{"compound": "monoclinic Ti₂V₃Al₂", "space_group": "C2/m, no. 12", "method": "r2SCAN", "Vzz(Ti) [×10²¹ V/m²]": -1.58, "EFG asymmetry parameter η at the Ti site": 0.92, "absolute value of the nuclear quadrupole coupling constant of titanium [MHz]": 9.46, "frequency of the uppermost Ti NQR line [MHz]": 1.84, "Vzz(Al) [×10²¹ V/m²]": 1.02, "EFG asymmetry parameter η at the Al site": 0.58}
{"compound": "hexagonal Mg₃NiPd₂In₃", "space_group": "P6̄2m, no. 189", "method": "r2SCAN", "Vzz(Mg) [×10²¹ V/m²]": -0.65, "EFG asymmetry parameter η at the Mg site": 0.76, "absolute value of the nuclear quadrupole coupling constant of magnesium [MHz]": 3.10, "frequency of the uppermost Mg NQR line [MHz]": 0.854, "Vzz(Ni) [×10²¹ V/m²]": 2.27, "EFG asymmetry parameter η at the Ni site": 0.00}
{"compound": "LiPdAlF6", "space_group": "P-31c", "method": "r2SCAN", "Vzz(Li) [×10²¹ V/m²]": -0.015, "EFG asymmetry parameter η at the Li site": 0.00, "absolute value of the nuclear quadrupole coupling constant of lithium [MHz]": 0.015, "frequency of the uppermost Li NQR line [MHz]": 0.007, "Vzz(Al) [×10²¹ V/m²]": 0.20, "EFG asymmetry parameter η at the Al site": 0.00}
{"compound": "orthorhombic InSn₄", "space_group": "Immm, no. 71", "method": "r2SCAN", "Vzz(In) [×10²¹ V/m²]": 3.69, "EFG asymmetry parameter η at the In site": 0.14, "absolute value of the nuclear quadrupole coupling constant of indium [MHz]": 68.9, "frequency of the uppermost In NQR line [MHz]": 11.5}
{"compound": "tetragonal TiVCrFe", "space_group": "P4mm, no. 99", "method": "r2SCAN", "Vzz(Ti) [×10²¹ V/m²]": 0.47, "EFG asymmetry parameter η at the Ti site": 0.00, "absolute value of the nuclear quadrupole coupling constant of titanium [MHz]": 2.83, "frequency of the uppermost Ti NQR line [MHz]": 0.607, "Vzz(V) [×10²¹ V/m²]": 0.02, "Vzz(Cr) [×10²¹ V/m²]": 2.38}
{"compound": "Ir2PdZn4", "space_group": "I4/mmm", "method": "r2SCAN", "Vzz(Pd) [×10²¹ V/m²]": 7.01, "EFG asymmetry parameter η at the Pd site": 0.00, "absolute value of the nuclear quadrupole coupling constant of palladium [MHz]": 112, "frequency of the uppermost Pd NQR line [MHz]": 33.5, "Vzz(Zn) [×10²¹ V/m²]": 8.98, "EFG asymmetry parameter η at the Zn site": 0.46}
{"compound": "type III KGdP₄O₁₂", "method": "r2SCAN", "Vzz(K) [×10²¹ V/m²]": 2.38, "EFG asymmetry parameter η at the K site": 0.73, "absolute value of the nuclear quadrupole coupling constant of potassium [MHz]": 3.47, "frequency of the uppermost K NQR line [MHz]": 1.88, "Vzz(Gd) [×10²¹ V/m²]": 4.72, "EFG asymmetry parameter η at the Gd site": 0.73}
{"compound": "monoclinic AcGa₂BO₆", "space_group": "C2/c, no. 15", "method": "r2SCAN", "Vzz(B) [×10²¹ V/m²]": -0.25, "EFG asymmetry parameter η at the B site": 0.59, "absolute value of the nuclear quadrupole coupling constant of boron [MHz]": 0.241, "frequency of the uppermost B NQR line [MHz]": 0.127}
{"compound": "rhombohedral CsRhF₆", "space_group": "R3̄, no. 148", "method": "r2SCAN", "Vzz(F) [×10²¹ V/m²]": 18.0, "EFG asymmetry parameter η at the F site": 0.48}
{"compound": "NiPdTeO6", "space_group": "P42nm", "method": "r2SCAN+U", "Vzz(Ni) [×10²¹ V/m²]": -0.83, "EFG asymmetry parameter η at the Ni site": 0.38, "absolute value of the nuclear quadrupole coupling constant of nickel [MHz]": 3.27, "frequency of the uppermost Ni NQR line [MHz]": 1.67, "Vzz(Te) [×10²¹ V/m²]": -2.51, "EFG asymmetry parameter η at the Te site": 0.68}
{"compound": "tetragonal CoZn₃", "space_group": "I4/mmm, no. 139", "method": "r2SCAN", "Vzz(Co) [×10²¹ V/m²]": 1.81, "EFG asymmetry parameter η at the Co site": 0.07, "absolute value of the nuclear quadrupole coupling constant of cobalt [MHz]": 18.4, "frequency of the uppermost Co NQR line [MHz]": 3.94}
{"compound": "rhombohedral LaRh(BO₃)₂", "space_group": "R3̄, no. 148", "method": "r2SCAN", "Vzz(La) [×10²¹ V/m²]": -13.8, "EFG asymmetry parameter η at the La site": 0.00, "absolute value of the nuclear quadrupole coupling constant of lanthanum [MHz]": 68.9, "frequency of the uppermost La NQR line [MHz]": 14.8, "Vzz(Rh) [×10²¹ V/m²]": 0.179, "EFG asymmetry parameter η at the Rh site": 0.00}
{"compound": "orthorhombic RbKTe", "space_group": "Pnma, no. 62", "method": "r2SCAN+rVV10", "Vzz(Rb) [×10²¹ V/m²]": 2.43, "EFG asymmetry parameter η at the Rb site": 0.15, "absolute value of the nuclear quadrupole coupling constant of rubidium [MHz]": 7.85, "frequency of the uppermost Rb NQR line [MHz]": 3.94, "Vzz(K) [×10²¹ V/m²]": -0.89, "EFG asymmetry parameter η at the K site": 0.63}
{"compound": "orthorhombic BaCu₂HfSe₄", "space_group": "I222, no. 23", "method": "r2SCAN+rVV10", "Vzz(Ba) [×10²¹ V/m²]": 5.30, "EFG asymmetry parameter η at the Ba site": 0.38, "absolute value of the nuclear quadrupole coupling constant of barium [MHz]": 30.2, "frequency of the uppermost Ba NQR line [MHz]": 15.5, "Vzz(Cu) [×10²¹ V/m²]": -7.25, "EFG asymmetry parameter η at the Cu site": 0.08}
{"compound": "orthorhombic Ti₅Co₆Ni", "space_group": "Immm, no. 71", "method": "r2SCAN", "Vzz(Ni) [×10²¹ V/m²]": 3.72, "EFG asymmetry parameter η at the Ni site": 0.70, "absolute value of the nuclear quadrupole coupling constant of nickel [MHz]": 14.6, "frequency of the uppermost Ni NQR line [MHz]": 7.86}
{"compound": "hafnium indium carbide MAX phase", "method": "r2SCAN", "Vzz(Hf) [×10²¹ V/m²]": 11.3, "EFG asymmetry parameter η at the Hf site": 0.00, "absolute value of the nuclear quadrupole coupling constant of hafnium [MHz]": 924, "frequency of the uppermost Hf NQR line [MHz]": 198, "Vzz(In) [×10²¹ V/m²]": -26.1, "EFG asymmetry parameter η at the In site": 0.00}
{"compound": "Th3Co3Sb4", "space_group": "I-43d", "method": "r2SCAN", "Vzz(Th) [×10²¹ V/m²]": 16.3, "EFG asymmetry parameter η at the Th site": 0.00, "absolute value of the nuclear quadrupole coupling constant of thorium [MHz]": 1228, "frequency of the uppermost Th NQR line [MHz]": 368, "Vzz(Co) [×10²¹ V/m²]": -1.51, "EFG asymmetry parameter η at the Co site": 0.00}
{"compound": "monoclinic Li₄PbFeO₆", "space_group": "C2, no. 5", "method": "r2SCAN+U", "Vzz(Pb) [×10²¹ V/m²]": -15.5, "EFG asymmetry parameter η at the Pb site": 0.63, "Vzz(Fe) [×10²¹ V/m²]": -0.52, "EFG asymmetry parameter η at the Fe site": 0.56}
{"compound": "hexagonal Y₃N₂S", "space_group": "P6₃/mmc, no. 194", "method": "r2SCAN", "Vzz(N) [×10²¹ V/m²]": 0.42, "EFG asymmetry parameter η at the N site": 0.00, "absolute value of the nuclear quadrupole coupling constant of nitrogen [MHz]": 0.210, "frequency of the uppermost N NQR line [MHz]": 0.157, "Vzz(S) [×10²¹ V/m²]": 2.93, "EFG asymmetry parameter η at the S site": 0.00}
{"compound": "cubic CoTi₂S₄", "space_group": "Fd3̄m, no. 227", "method": "r2SCAN", "Vzz(Co) [×10²¹ V/m²]": 0.00, "Vzz(Ti) [×10²¹ V/m²]": -1.47, "EFG asymmetry parameter η at the Ti site": 0.00, "absolute value of the nuclear quadrupole coupling constant of titanium [MHz]": 8.79, "frequency of the uppermost Ti NQR line [MHz]": 1.88, "Vzz(S) [×10²¹ V/m²]": 1.91}
{"compound": "orthorhombic ordered YGa₀.₅Al₁.₅", "space_group": "Pmm2, no. 25", "method": "r2SCAN", "Vzz(Ga) [×10²¹ V/m²]": 5.23, "EFG asymmetry parameter η at the Ga site": 0.00, "absolute value of the nuclear quadrupole coupling constant of gallium [MHz]": 21.6, "frequency of the uppermost Ga NQR line [MHz]": 10.8}
{"compound": "trigonal LaMgNi₂Zn₂", "space_group": "P3̄m1, no. 164", "method": "r2SCAN", "Vzz(Zn) [×10²¹ V/m²]": 5.15, "EFG asymmetry parameter η at the Zn site": 0.00, "absolute value of the nuclear quadrupole coupling constant of zinc [MHz]": 15.2, "frequency of the uppermost Zn NQR line [MHz]": 4.55}
{"compound": "monoclinic ordered Cs₀.₅Rb₀.₂₅K₀.₂₅Br", "space_group": "P2/m, no. 10", "method": "r2SCAN+rVV10", "Vzz(Rb) [×10²¹ V/m²]": 1.39, "EFG asymmetry parameter η at the Rb site": 0.39, "absolute value of the nuclear quadrupole coupling constant of rubidium [MHz]": 4.50, "frequency of the uppermost Rb NQR line [MHz]": 2.31, "Vzz(K) [×10²¹ V/m²]": 0.41, "EFG asymmetry parameter η at the K site": 0.32}
{"compound": "tetragonal Fr₂AgF₈", "space_group": "I4/mmm, no. 139", "method": "r2SCAN", "Vzz(Fr) [×10²¹ V/m²]": 1.23, "EFG asymmetry parameter η at the Fr site": 0.01, "Vzz(Ag) [×10²¹ V/m²]": -16.1, "EFG asymmetry parameter η at the Ag site": 0.00}